[OFR2] NiS2F2 (C2/m, no. 12): net magnetization = 0.36 Bohr magnetons per atom